Relaxed structures from a DFT study of the reaction O-H* + VOCl3 → O-VCl3(OH)* (addition across a double bond) on α-cristobalite SiO2(101) with 4.9 single silanols per nm²

They can include metastable forms and reference structures, such as a clean host or a free molecule. Learned potentials proposed many of the starting structures, and made any amorphous part.

A slab (Cl3H16O65Si32V), relaxed in r2SCAN+rVV10 with the first 40 atoms held:
117
Lattice="12.8567 0 0 -2.0524 12.6918 0 0 0 25" pbc="T T F"
H 7.08 2.814 6
H 3.353 5.987 6
H -0.375 9.16 6
H 8.755 12.333 6
H 1.73 0.184 6.474
H 10.859 3.357 6.474
H 7.132 6.53 6.474
H 3.405 9.703 6.474
O 5.86 1.102 7.332
O 2.133 4.275 7.332
O 11.262 7.448 7.332
O 7.535 10.621 7.332
Si 6.589 2.542 7.355
Si 2.862 5.715 7.355
Si -0.866 8.888 7.355
Si 8.264 12.061 7.355
Si 2.254 0.295 7.843
O 9.267 0.518 7.774
Si 11.383 3.467 7.843
O 5.539 3.691 7.774
Si 7.656 6.64 7.843
O 1.812 6.864 7.774
Si 3.929 9.813 7.843
O 10.941 10.037 7.774
O 0 2.816 7.898
O 9.129 5.989 7.898
O 5.402 9.162 7.898
O 1.675 12.335 7.898
Si 5.232 0.017 8.345
O 2.383 1.84 8.29
Si 1.505 3.19 8.345
O 11.512 5.013 8.29
Si 10.634 6.363 8.345
O 7.785 8.186 8.29
Si 6.907 9.536 8.345
O 4.058 11.358 8.29
O 7.806 2.577 8.414
O 4.078 5.75 8.414
O 0.351 8.923 8.414
O 9.481 12.096 8.414
Si 9.107 1.719 8.853
O 10.408 2.675 8.864
Si 5.379 4.895 8.856
O 6.682 5.848 8.863
Si 1.649 8.066 8.854
O 2.954 9.019 8.864
Si 10.775 11.236 8.85
O -0.775 12.188 8.865
O 5.235 0.628 9.841
O 1.53 3.819 9.829
O 10.66 7.003 9.823
O 6.959 10.184 9.817
O 10.532 10.652 10.334
O 8.922 1.147 10.355
O 5.198 4.354 10.369
O 1.447 7.508 10.357
O 0.108 2.126 11.248
O 9.241 5.305 11.232
O 5.498 8.483 11.178
Si 6.285 9.897 11.244
Si 4.578 0.38 11.295
Si 0.873 3.554 11.276
Si 10.002 6.735 11.266
O 1.707 11.676 11.275
O -0.156 4.751 11.616
O 8.964 7.92 11.613
O 5.249 11.092 11.576
O 3.61 1.616 11.662
Si 9.413 1.339 11.888
Si 5.678 4.553 11.905
Si 1.928 7.695 11.893
Si 11.046 10.821 11.859
O -0.346 10.167 12.006
O 10.885 0.73 12.122
O 7.151 3.943 12.137
O 3.413 7.098 12.092
O 9.508 2.896 12.295
O 5.787 6.115 12.323
Si 4.95 7.493 12.347
O 2.036 9.251 12.322
O -1.661 12.38 12.255
O 5.764 0.351 12.401
Si 12.439 1.078 12.378
O 2.033 3.584 12.401
Si 8.702 4.291 12.384
O 11.168 6.76 12.387
O 7.422 9.911 12.389
Si 1.161 10.612 12.378
Si 5.055 12.222 12.713
O 8.364 0.528 12.823
Si 3.368 2.758 12.789
O 4.635 3.762 12.849
Si -0.377 5.887 12.752
O 0.903 6.873 12.835
Si 8.74 9.046 12.76
O 10.009 10.045 12.83
O -0.196 1.746 13.845
O 8.93 4.994 13.837
O 5.125 8.294 13.765
O 1.26 11.336 13.818
H 4.998 10.391 14.011
O 4.877 11.354 14.121
H 0.69 1.658 14.221
O 3.025 2.109 14.235
H 9.828 4.937 14.192
O -0.739 5.186 14.176
H 5.969 8.191 14.226
O 8.395 8.334 14.179
H 8.737 7.446 14.33
H -0.315 4.347 14.385
H 3.669 1.515 14.638
H 1.714 10.924 14.563
Cl 6.152 1.036 15.504
O 3.023 10.825 15.985
V 4.326 11.66 16.245
Cl 6.039 10.321 16.487
Cl 4.147 12.182 18.332

A slab (Cl3H16O65Si32V), relaxed in r2SCAN+rVV10 with the first 40 atoms held:
117
Lattice="12.8567 0 0 -2.0524 12.6918 0 0 0 25" pbc="T T F"
H 7.08 2.814 6
H 3.353 5.987 6
H -0.375 9.16 6
H 8.755 12.333 6
H 1.73 0.184 6.474
H 10.859 3.357 6.474
H 7.132 6.53 6.474
H 3.405 9.703 6.474
O 5.86 1.102 7.332
O 2.133 4.275 7.332
O 11.262 7.448 7.332
O 7.535 10.621 7.332
Si 6.589 2.542 7.355
Si 2.862 5.715 7.355
Si -0.866 8.888 7.355
Si 8.264 12.061 7.355
Si 2.254 0.295 7.843
O 9.267 0.518 7.774
Si 11.383 3.467 7.843
O 5.539 3.691 7.774
Si 7.656 6.64 7.843
O 1.812 6.864 7.774
Si 3.929 9.813 7.843
O 10.941 10.037 7.774
O 0 2.816 7.898
O 9.129 5.989 7.898
O 5.402 9.162 7.898
O 1.675 12.335 7.898
Si 5.232 0.017 8.345
O 2.383 1.84 8.29
Si 1.505 3.19 8.345
O 11.512 5.013 8.29
Si 10.634 6.363 8.345
O 7.785 8.186 8.29
Si 6.907 9.536 8.345
O 4.058 11.358 8.29
O 7.806 2.577 8.414
O 4.078 5.75 8.414
O 0.351 8.923 8.414
O 9.481 12.096 8.414
Si 9.101 1.718 8.852
O 10.408 2.67 8.865
Si 5.381 4.893 8.851
O 6.68 5.851 8.861
Si 1.651 8.064 8.851
O 2.95 9.024 8.864
Si 10.78 11.238 8.85
O -0.774 12.193 8.865
O 5.224 0.659 9.825
O 1.527 3.809 9.835
O 10.658 7.008 9.823
O 6.942 10.189 9.817
O 8.871 1.146 10.345
O 1.468 7.477 10.346
O 10.597 10.652 10.346
O 5.212 4.323 10.35
O 5.456 8.547 11.215
Si 4.586 0.47 11.291
O 0.038 2.21 11.296
Si 0.872 3.598 11.293
O 9.243 5.331 11.254
Si 10.001 6.761 11.272
Si 6.258 9.952 11.252
O 1.744 11.743 11.33
O 3.581 1.68 11.637
O -0.125 4.831 11.605
O 8.973 7.962 11.609
O 5.249 11.168 11.575
Si 9.384 1.334 11.869
Si 5.699 4.565 11.878
Si 1.956 7.697 11.875
Si 11.057 10.873 11.882
O 10.851 0.688 12.031
O 7.162 3.939 12.134
O 3.428 7.095 12.126
O -0.321 10.271 12.14
O 5.833 6.138 12.219
O 2.071 9.275 12.211
O -1.679 12.439 12.247
O 9.525 2.895 12.257
O 5.777 0.482 12.38
Si 12.372 1.111 12.363
O 2.025 3.608 12.423
Si 8.714 4.286 12.385
O 11.167 6.806 12.394
Si 4.973 7.494 12.356
O 7.413 9.953 12.385
Si 1.223 10.628 12.374
Si 8.735 9.092 12.746
Si 5.016 12.275 12.737
O 8.358 0.552 12.85
Si 3.386 2.806 12.8
O 4.629 3.835 12.833
Si -0.367 5.947 12.754
O 0.906 6.943 12.843
O 10.005 10.093 12.829
O 12.557 1.765 13.841
O 5.194 8.182 13.817
O 8.947 4.955 13.85
O 1.474 11.214 13.905
H 2.403 11.411 14.126
O 4.613 11.526 14.126
H 9.85 4.91 14.192
O -0.722 5.238 14.176
H 6.092 8.127 14.173
O 8.379 8.392 14.171
O 3.301 2.157 14.272
H 4.975 10.649 14.292
H -0.23 4.448 14.421
H 8.813 7.561 14.389
H 0.026 1.168 14.525
H 2.645 1.476 14.455
O -0.549 12.547 15.094
Cl -0.395 9.399 15.268
V 0.206 11.394 15.869
Cl 2.159 12.012 16.573
Cl -0.792 11.418 17.777

A slab (Cl3H16O65Si32V), relaxed in r2SCAN+rVV10 with the first 40 atoms held:
117
Lattice="12.8567 0 0 -2.0524 12.6918 0 0 0 25" pbc="T T F"
H 7.08 2.814 6
H 3.353 5.987 6
H -0.375 9.16 6
H 8.755 12.333 6
H 1.73 0.184 6.474
H 10.859 3.357 6.474
H 7.132 6.53 6.474
H 3.405 9.703 6.474
O 5.86 1.102 7.332
O 2.133 4.275 7.332
O 11.262 7.448 7.332
O 7.535 10.621 7.332
Si 6.589 2.542 7.355
Si 2.862 5.715 7.355
Si -0.866 8.888 7.355
Si 8.264 12.061 7.355
Si 2.254 0.295 7.843
O 9.267 0.518 7.774
Si 11.383 3.467 7.843
O 5.539 3.691 7.774
Si 7.656 6.64 7.843
O 1.812 6.864 7.774
Si 3.929 9.813 7.843
O 10.941 10.037 7.774
O 0 2.816 7.898
O 9.129 5.989 7.898
O 5.402 9.162 7.898
O 1.675 12.335 7.898
Si 5.232 0.017 8.345
O 2.383 1.84 8.29
Si 1.505 3.19 8.345
O 11.512 5.013 8.29
Si 10.634 6.363 8.345
O 7.785 8.186 8.29
Si 6.907 9.536 8.345
O 4.058 11.358 8.29
O 7.806 2.577 8.414
O 4.078 5.75 8.414
O 0.351 8.923 8.414
O 9.481 12.096 8.414
Si 1.65 8.062 8.85
Si 9.105 1.719 8.855
O 10.407 2.675 8.864
Si 5.378 4.892 8.854
O 6.68 5.848 8.862
O 2.949 9.023 8.864
Si 10.782 11.237 8.854
O -0.775 12.196 8.863
O 5.219 0.675 9.819
O 1.52 3.842 9.818
O 10.649 7.009 9.823
O 6.928 10.182 9.821
O 1.46 7.462 10.337
O 8.911 1.152 10.357
O 5.192 4.325 10.355
O 10.624 10.65 10.353
O 0.034 2.218 11.242
O 5.434 8.556 11.241
Si 4.554 0.475 11.271
Si 0.834 3.626 11.256
O 9.179 5.373 11.251
Si 9.969 6.787 11.264
Si 6.24 9.96 11.258
O 1.71 11.749 11.278
O 3.553 1.685 11.628
O -0.176 4.848 11.57
O 8.961 8.008 11.584
O 5.236 11.186 11.57
Si 9.379 1.374 11.895
Si 5.657 4.562 11.891
Si 1.925 7.7 11.869
Si 11.057 10.902 11.896
O 3.395 7.103 12.146
O 10.849 0.771 12.151
O 7.122 3.949 12.158
O 5.783 6.134 12.24
O 2.043 9.281 12.174
O -0.33 10.305 12.22
O -1.685 12.478 12.21
O 9.49 2.943 12.259
O 5.739 0.49 12.37
Si 12.397 1.16 12.375
O 1.989 3.659 12.385
Si 8.67 4.326 12.389
O 11.126 6.816 12.396
Si 4.938 7.502 12.377
O 7.393 9.977 12.393
Si 1.229 10.653 12.368
Si -0.406 5.95 12.738
Si 8.723 9.121 12.741
Si 4.994 12.3 12.721
O 8.326 0.586 12.844
Si 3.314 2.816 12.774
O 4.594 3.803 12.845
O 0.863 6.951 12.831
O 9.985 10.13 12.829
O -0.219 1.821 13.841
O 5.159 8.182 13.84
O 8.908 5.004 13.851
O 1.616 11.261 13.853
H 2.583 11.354 13.977
O -0.752 5.214 14.147
O 4.563 11.562 14.112
H 0.671 1.73 14.21
O 2.926 2.161 14.202
H 9.81 4.951 14.195
H 6.058 8.136 14.194
O 8.38 8.394 14.155
H -0.328 4.37 14.335
H 8.781 7.537 14.333
H 4.955 10.711 14.338
H 3.506 1.571 14.7
Cl -0.942 11.53 15.333
O 3.892 0.113 15.973
Cl 2.356 9.724 16.223
V 1.051 11.459 16.177
Cl 0.522 11.525 18.258

A slab (Cl3H16O65Si32V), relaxed in r2SCAN+rVV10 with the first 40 atoms held:
117
Lattice="12.8567 0 0 -2.0524 12.6918 0 0 0 25" pbc="T T F"
H 7.08 2.814 6
H 3.353 5.987 6
H -0.375 9.16 6
H 8.755 12.333 6
H 1.73 0.184 6.474
H 10.859 3.357 6.474
H 7.132 6.53 6.474
H 3.405 9.703 6.474
O 5.86 1.102 7.332
O 2.133 4.275 7.332
O 11.262 7.448 7.332
O 7.535 10.621 7.332
Si 6.589 2.542 7.355
Si 2.862 5.715 7.355
Si -0.866 8.888 7.355
Si 8.264 12.061 7.355
Si 2.254 0.294 7.843
O 9.266 0.518 7.774
Si 11.383 3.467 7.843
O 5.539 3.691 7.774
Si 7.656 6.64 7.843
O 1.812 6.864 7.774
Si 3.929 9.813 7.843
O 10.942 10.037 7.774
O 0 2.816 7.898
O 9.129 5.989 7.898
O 5.402 9.162 7.898
O 1.675 12.335 7.898
Si 5.232 0.017 8.345
O 2.383 1.84 8.29
Si 1.505 3.19 8.345
O 11.512 5.013 8.29
Si 10.634 6.363 8.345
O 7.785 8.186 8.29
Si 6.907 9.536 8.345
O 4.058 11.358 8.29
O 7.806 2.577 8.414
O 4.078 5.75 8.414
O 0.351 8.923 8.414
O 9.48 12.096 8.414
Si 9.102 1.718 8.853
O 10.407 2.671 8.865
Si 5.38 4.893 8.851
O 6.68 5.851 8.862
Si 1.651 8.063 8.85
O 2.95 9.024 8.864
Si 10.781 11.237 8.852
O -0.774 12.194 8.865
O 5.224 0.665 9.825
O 1.526 3.823 9.828
O 10.649 7.007 9.825
O 6.938 10.19 9.817
O 8.876 1.14 10.344
O 1.467 7.473 10.344
O 10.611 10.643 10.345
O 5.211 4.321 10.351
O 5.451 8.557 11.224
Si 4.578 0.482 11.287
O 0.023 2.232 11.28
Si 0.855 3.619 11.278
O 9.22 5.361 11.276
Si 9.993 6.783 11.279
Si 6.253 9.962 11.252
O 1.739 11.753 11.323
O 3.582 1.695 11.642
O -0.143 4.853 11.583
O 8.981 7.998 11.614
O 5.242 11.181 11.568
Si 9.386 1.344 11.868
Si 5.695 4.567 11.879
Si 1.952 7.696 11.872
Si 11.063 10.896 11.88
O 10.853 0.709 12.052
O 7.154 3.94 12.148
O 3.425 7.099 12.13
O 9.52 2.908 12.236
O 5.827 6.14 12.217
O 2.068 9.278 12.195
O -0.321 10.29 12.173
O -1.665 12.469 12.195
O 5.763 0.494 12.387
Si 12.381 1.131 12.362
O 2.011 3.644 12.406
Si 8.707 4.295 12.395
O 11.162 6.824 12.4
Si 4.969 7.498 12.36
O 7.405 9.972 12.388
Si 1.229 10.633 12.366
Si -0.375 5.955 12.748
Si 5.011 12.289 12.728
O 8.351 0.566 12.847
Si 3.355 2.83 12.79
O 4.625 3.83 12.836
O 0.902 6.944 12.841
Si 8.738 9.129 12.751
O 10.004 10.133 12.833
O 12.569 1.763 13.844
O 5.19 8.177 13.824
O 8.944 4.926 13.873
O 1.534 11.223 13.894
H 2.476 11.391 14.094
O 4.588 11.541 14.115
O 3.056 2.188 14.239
H 9.853 4.895 14.203
O -0.727 5.228 14.161
H 6.086 8.116 14.183
O 8.379 8.443 14.181
H 4.993 10.691 14.32
H 0.295 1.273 14.437
H -0.248 4.424 14.39
H 8.901 7.692 14.477
H 3.717 1.685 14.725
O -0.748 12.209 14.99
Cl 0.001 9.222 15.324
V 0.295 11.337 15.765
Cl 2.074 12.525 16.341
Cl -0.539 11.293 17.756

A slab (Cl3H16O65Si32V), relaxed in r2SCAN+rVV10 with the first 40 atoms held:
117
Lattice="12.8567 0 0 -2.0524 12.6918 0 0 0 25" pbc="T T F"
H 7.08 2.814 6
H 3.353 5.987 6
H -0.375 9.16 6
H 8.755 12.333 6
H 1.73 0.184 6.474
H 10.859 3.357 6.474
H 7.132 6.53 6.474
H 3.405 9.703 6.474
O 5.86 1.102 7.332
O 2.133 4.275 7.332
O 11.262 7.448 7.332
O 7.535 10.621 7.332
Si 6.589 2.542 7.355
Si 2.862 5.715 7.355
Si -0.866 8.888 7.355
Si 8.264 12.061 7.355
Si 2.254 0.295 7.843
O 9.267 0.518 7.774
Si 11.383 3.467 7.843
O 5.539 3.691 7.774
Si 7.656 6.64 7.843
O 1.812 6.864 7.774
Si 3.929 9.813 7.843
O 10.941 10.037 7.774
O 0 2.816 7.898
O 9.129 5.989 7.898
O 5.402 9.162 7.898
O 1.675 12.335 7.898
Si 5.232 0.017 8.345
O 2.383 1.84 8.29
Si 1.505 3.19 8.345
O 11.512 5.013 8.29
Si 10.634 6.363 8.345
O 7.785 8.186 8.29
Si 6.907 9.536 8.345
O 4.058 11.358 8.29
O 7.806 2.577 8.414
O 4.078 5.75 8.414
O 0.351 8.923 8.414
O 9.481 12.096 8.414
Si 9.109 1.722 8.844
Si 1.645 8.066 8.848
Si 10.781 11.239 8.849
O 10.407 2.679 8.862
Si 5.375 4.889 8.854
O 6.676 5.849 8.865
O 2.957 9.013 8.868
O -0.772 12.192 8.862
O 5.282 0.638 9.834
O 1.555 3.849 9.813
O 10.651 6.996 9.829
O 6.902 10.127 9.853
O 8.954 1.126 10.335
O 5.171 4.301 10.344
O 1.397 7.505 10.341
O 10.58 10.673 10.344
O 0.145 2.145 11.199
O 1.851 11.609 11.249
Si 4.635 0.357 11.281
Si 0.908 3.569 11.259
O 9.198 5.387 11.302
Si 10.026 6.776 11.3
Si 6.331 9.907 11.343
O 5.545 8.494 11.428
O 3.589 1.533 11.627
O -0.126 4.749 11.619
O 9.059 8.013 11.66
O 5.309 11.114 11.707
Si 9.49 1.389 11.842
Si 5.692 4.447 11.872
O 3.405 6.99 11.949
Si 1.929 7.646 11.858
Si -1.717 10.878 11.851
O 7.17 3.831 12.03
O -0.256 10.212 11.995
O 10.944 0.741 12.089
O 9.606 2.955 12.177
O -1.559 12.441 12.227
Si 12.493 1.112 12.345
O 5.792 6.011 12.287
O 2.099 9.189 12.322
O 5.805 0.404 12.409
O 2.081 3.573 12.373
Si 8.687 4.276 12.37
O 11.212 6.752 12.396
Si 4.912 7.347 12.371
O 7.517 9.971 12.432
Si 1.269 10.581 12.367
Si 5.126 12.333 12.745
O 8.421 0.647 12.806
Si 3.371 2.678 12.756
O 4.668 3.642 12.831
Si -0.35 5.865 12.775
O 0.935 6.852 12.846
Si 8.859 9.132 12.812
O 10.11 10.153 12.853
O -0.161 1.807 13.804
O 1.414 11.311 13.808
O 8.742 4.826 13.884
O 4.917 7.854 13.942
H 0.734 1.761 14.17
O 2.999 1.973 14.174
O -0.662 5.155 14.196
H 9.567 5.165 14.242
O 8.686 8.37 14.221
H 3.355 1.092 14.338
H -0.434 4.224 14.296
H 4.103 8.256 14.311
O 4.987 11.719 14.269
H 1.961 10.871 14.483
H 5.813 8.639 14.759
H 8.263 8.829 14.953
O 6.255 9.341 15.398
V 5.618 10.891 15.64
Cl 7.56 11.91 15.581
Cl 3.426 9.789 15.712
Cl 5.196 11.529 17.656

A slab (Cl3H16O65Si32V), relaxed in r2SCAN+rVV10 with the first 40 atoms held:
117
Lattice="12.8567 0 0 -2.0524 12.6918 0 0 0 25" pbc="T T F"
H 7.08 2.814 6
H 3.353 5.987 6
H -0.375 9.16 6
H 8.755 12.333 6
H 1.73 0.184 6.474
H 10.859 3.357 6.474
H 7.132 6.53 6.474
H 3.405 9.703 6.474
O 5.86 1.102 7.332
O 2.133 4.275 7.332
O 11.262 7.448 7.332
O 7.535 10.621 7.332
Si 6.589 2.542 7.355
Si 2.862 5.715 7.355
Si -0.866 8.888 7.355
Si 8.264 12.061 7.355
Si 2.254 0.295 7.843
O 9.267 0.518 7.774
Si 11.383 3.467 7.843
O 5.539 3.691 7.774
Si 7.656 6.64 7.843
O 1.812 6.864 7.774
Si 3.929 9.813 7.843
O 10.941 10.037 7.774
O 0 2.816 7.898
O 9.129 5.989 7.898
O 5.402 9.162 7.898
O 1.675 12.335 7.898
Si 5.232 0.017 8.345
O 2.383 1.84 8.29
Si 1.505 3.19 8.345
O 11.512 5.013 8.29
Si 10.634 6.363 8.345
O 7.785 8.186 8.29
Si 6.907 9.536 8.345
O 4.058 11.358 8.29
O 7.806 2.577 8.414
O 4.078 5.75 8.414
O 0.351 8.923 8.414
O 9.481 12.096 8.414
Si 9.11 1.723 8.845
O 10.409 2.679 8.862
Si 5.377 4.891 8.855
O 6.678 5.849 8.864
Si 1.645 8.066 8.85
O 2.956 9.013 8.866
Si 10.779 11.237 8.851
O -0.773 12.191 8.863
O 5.269 0.633 9.836
O 1.541 3.835 9.821
O 10.672 7.015 9.815
O 6.902 10.129 9.853
O 8.946 1.153 10.346
O 1.403 7.501 10.343
O 10.562 10.669 10.344
O 5.191 4.314 10.354
O 0.133 2.13 11.225
O 9.182 5.362 11.195
Si 4.605 0.364 11.279
Si 0.89 3.561 11.266
Si 9.993 6.763 11.251
Si 6.3 9.906 11.332
O 1.793 11.63 11.25
O 5.477 8.511 11.379
O 3.579 1.563 11.614
O -0.151 4.744 11.613
O 8.991 7.976 11.591
O 5.304 11.136 11.687
Si 9.458 1.403 11.862
Si 5.675 4.491 11.891
Si 1.9 7.658 11.873
Si 11.089 10.849 11.866
O 3.37 7.004 12.016
O -0.299 10.204 12.015
O 10.91 0.76 12.119
O 7.16 3.901 12.109
O 9.577 2.97 12.222
Si 8.698 4.32 12.344
O 5.767 6.055 12.296
O 2.058 9.206 12.318
O -1.625 12.41 12.261
O 5.77 0.399 12.409
Si 12.465 1.103 12.371
O 2.058 3.583 12.385
O 11.149 6.739 12.379
Si 4.885 7.395 12.39
O 7.471 9.922 12.441
Si 1.226 10.596 12.373
Si 5.095 12.333 12.745
O 8.377 0.666 12.811
Si 3.359 2.695 12.755
O 4.645 3.675 12.833
Si -0.399 5.869 12.753
O 0.876 6.863 12.838
Si 8.806 9.063 12.785
O 10.058 10.084 12.84
O -0.174 1.798 13.828
O 8.903 5.02 13.801
O 1.379 11.331 13.808
O 4.97 7.944 13.932
H 0.719 1.732 14.196
O 3.003 1.977 14.17
H 9.796 4.974 14.17
O -0.762 5.154 14.168
H 8.686 7.359 14.236
O 8.602 8.319 14.203
H 3.361 1.094 14.324
H -0.394 4.28 14.337
H 4.175 8.364 14.334
O 4.947 11.694 14.25
H 1.922 10.884 14.486
H 5.93 8.738 14.866
O 6.218 9.43 15.558
Cl 3.352 9.793 15.69
V 5.547 10.966 15.695
Cl 7.419 12.088 15.684
Cl 4.987 11.631 17.669

A slab (Cl3H16O65Si32V), relaxed in r2SCAN+rVV10 with the first 40 atoms held:
117
Lattice="12.8567 0 0 -2.0524 12.6918 0 0 0 25" pbc="T T F"
H 7.08 2.814 6
H 3.353 5.987 6
H -0.375 9.16 6
H 8.755 12.333 6
H 1.73 0.184 6.474
H 10.859 3.357 6.474
H 7.132 6.53 6.474
H 3.405 9.703 6.474
O 5.86 1.102 7.332
O 2.133 4.275 7.332
O 11.262 7.448 7.332
O 7.535 10.621 7.332
Si 6.589 2.542 7.355
Si 2.862 5.715 7.355
Si -0.866 8.888 7.355
Si 8.264 12.061 7.355
Si 2.254 0.295 7.843
O 9.267 0.518 7.774
Si 11.383 3.467 7.843
O 5.539 3.691 7.774
Si 7.656 6.64 7.843
O 1.812 6.864 7.774
Si 3.929 9.813 7.843
O 10.941 10.037 7.774
O 0 2.816 7.898
O 9.129 5.989 7.898
O 5.402 9.162 7.898
O 1.675 12.335 7.898
Si 5.232 0.017 8.345
O 2.383 1.84 8.29
Si 1.505 3.19 8.345
O 11.512 5.013 8.29
Si 10.634 6.363 8.345
O 7.785 8.186 8.29
Si 6.907 9.536 8.345
O 4.058 11.358 8.29
O 7.806 2.577 8.414
O 4.078 5.75 8.414
O 0.351 8.923 8.414
O 9.481 12.096 8.414
Si 9.111 1.725 8.843
O 10.408 2.682 8.861
Si 5.377 4.889 8.851
O 6.677 5.849 8.863
Si 1.647 8.064 8.852
O 2.953 9.016 8.865
Si 10.78 11.237 8.852
O -0.774 12.192 8.864
O 5.26 0.62 9.845
O 1.543 3.837 9.82
O 10.641 7.032 9.816
O 6.906 10.149 9.839
O 8.959 1.156 10.344
O 5.196 4.27 10.331
O 1.414 7.49 10.342
O 10.579 10.666 10.351
O 0.146 2.131 11.228
O 9.193 5.363 11.203
Si 4.609 0.373 11.3
Si 0.896 3.566 11.267
Si 9.999 6.763 11.267
Si 6.273 9.936 11.305
O 1.785 11.646 11.298
O 5.467 8.541 11.361
O 3.595 1.583 11.636
O -0.15 4.744 11.612
O 5.289 11.175 11.643
O 8.979 7.951 11.679
Si 9.473 1.412 11.857
Si 5.697 4.492 11.856
Si 1.938 7.642 11.866
Si -1.745 10.855 11.871
O 3.407 6.994 11.999
O 10.922 0.76 12.118
O 7.174 3.878 12.088
O -0.286 10.202 12.051
O 9.603 2.977 12.219
O 5.821 6.064 12.176
Si 8.703 4.313 12.342
O 2.083 9.194 12.298
O -1.613 12.413 12.267
O 5.772 0.408 12.435
Si 12.476 1.107 12.375
O 2.063 3.598 12.385
O 11.174 6.753 12.374
Si 4.927 7.391 12.384
O 7.472 9.995 12.393
Si 1.249 10.575 12.401
Si 5.109 12.345 12.738
O 8.38 0.691 12.798
Si 3.378 2.733 12.761
O 4.661 3.714 12.826
Si -0.377 5.875 12.751
O 0.907 6.854 12.833
Si 8.781 9.13 12.762
O 10.067 10.09 12.847
O -0.163 1.797 13.833
O 8.889 5.015 13.802
O 5.14 7.832 13.912
O 1.421 11.249 13.863
H 0.73 1.736 14.199
O 3.02 2.05 14.194
H 9.78 4.973 14.177
O -0.75 5.17 14.168
O 8.458 8.487 14.248
O 5.027 11.669 14.227
H 8.493 7.525 14.329
H 3.485 1.245 14.443
H -0.374 4.303 14.351
H 4.515 8.382 14.415
H 1.997 10.803 14.508
H 7.254 9.107 15.068
O 6.542 9.548 15.65
Cl 7.48 12.256 15.563
V 5.675 10.986 15.686
Cl 3.597 9.769 15.781
Cl 5.162 11.741 17.644

A slab (Cl3H16O65Si32V), relaxed in r2SCAN+rVV10 with the first 40 atoms held:
117
Lattice="12.8567 0 0 -2.0524 12.6918 0 0 0 25" pbc="T T F"
H 7.08 2.814 6
H 3.353 5.987 6
H -0.375 9.16 6
H 8.755 12.333 6
H 1.73 0.184 6.474
H 10.859 3.357 6.474
H 7.132 6.53 6.474
H 3.405 9.703 6.474
O 5.86 1.102 7.332
O 2.133 4.275 7.332
O 11.262 7.448 7.332
O 7.535 10.621 7.332
Si 6.589 2.542 7.355
Si 2.862 5.715 7.355
Si -0.866 8.888 7.355
Si 8.264 12.061 7.355
Si 2.254 0.294 7.843
O 9.266 0.518 7.774
Si 11.383 3.467 7.843
O 5.539 3.691 7.774
Si 7.656 6.64 7.843
O 1.812 6.864 7.774
Si 3.929 9.813 7.843
O 10.942 10.037 7.774
O 0 2.816 7.898
O 9.129 5.989 7.898
O 5.402 9.162 7.898
O 1.675 12.335 7.898
Si 5.232 0.017 8.345
O 2.383 1.84 8.29
Si 1.505 3.19 8.345
O 11.512 5.013 8.29
Si 10.634 6.363 8.345
O 7.785 8.186 8.29
Si 6.907 9.536 8.345
O 4.058 11.358 8.29
O 7.806 2.577 8.414
O 4.078 5.75 8.414
O 0.351 8.923 8.414
O 9.48 12.096 8.414
Si 9.111 1.725 8.844
O 10.409 2.681 8.862
Si 5.377 4.889 8.852
O 6.677 5.849 8.863
Si 1.647 8.064 8.852
O 2.954 9.016 8.866
Si 10.78 11.238 8.853
O -0.774 12.192 8.864
O 5.263 0.62 9.845
O 1.542 3.837 9.82
O 10.641 7.033 9.816
O 6.906 10.15 9.839
O 8.958 1.156 10.344
O 5.195 4.27 10.332
O 1.413 7.493 10.343
O 10.579 10.666 10.351
O 0.143 2.135 11.231
O 9.193 5.364 11.204
Si 4.61 0.375 11.298
Si 0.896 3.568 11.268
Si 9.998 6.764 11.266
Si 6.272 9.936 11.305
O 1.783 11.648 11.296
O 5.466 8.542 11.359
O 3.597 1.586 11.631
O -0.148 4.748 11.613
O 5.289 11.175 11.646
O 8.978 7.952 11.677
Si 9.472 1.413 11.858
Si 5.696 4.492 11.857
Si 1.937 7.646 11.867
Si -1.746 10.856 11.871
O 3.405 6.998 12.001
O 10.92 0.761 12.12
O 7.173 3.88 12.09
O -0.287 10.205 12.053
O 9.602 2.978 12.22
O 5.819 6.065 12.177
Si 8.702 4.315 12.343
O 2.082 9.198 12.299
O -1.614 12.415 12.264
O 5.771 0.408 12.436
Si 12.474 1.108 12.377
O 2.064 3.599 12.386
O 11.173 6.756 12.373
Si 4.926 7.393 12.383
O 7.471 9.994 12.393
Si 1.248 10.58 12.4
Si 5.108 12.346 12.74
O 8.379 0.692 12.799
Si 3.377 2.731 12.759
O 4.66 3.714 12.827
Si -0.378 5.879 12.751
O 0.905 6.859 12.834
Si 8.78 9.13 12.762
O 10.066 10.091 12.846
O -0.164 1.794 13.836
O 8.889 5.016 13.803
O 5.141 7.837 13.91
O 1.421 11.256 13.862
H 0.732 1.741 14.197
O 3.017 2.04 14.188
H 9.781 4.976 14.176
O -0.755 5.178 14.169
O 8.46 8.485 14.247
O 5.027 11.673 14.23
H 8.493 7.522 14.326
H 3.466 1.221 14.423
H -0.367 4.319 14.366
H 4.513 8.383 14.415
H 1.996 10.81 14.506
H 7.252 9.104 15.065
O 6.541 9.543 15.648
Cl 7.484 12.25 15.56
V 5.677 10.984 15.686
Cl 3.595 9.773 15.779
Cl 5.18 11.72 17.654
